| formula | theory | remark | result |
|---|---|---|---|
| I-42d CdSiAs2 (110) deposited on I-42d MgGeAs2 (110) | r2SCAN+rVV10 | not checked against measurements | ΔEv (CdSiAs2 relative to MgGeAs2) 0.10 eV; ΔEc (CdSiAs2 relative to MgGeAs2) 0.00 eV |
| Cmc21 Bi2SiO5(100) on Pa-3 PtP2(110) | r2SCAN+rVV10 with HSE06 band edges | - | ΔEv (Bi2SiO5 relative to PtP2) -2.13 eV |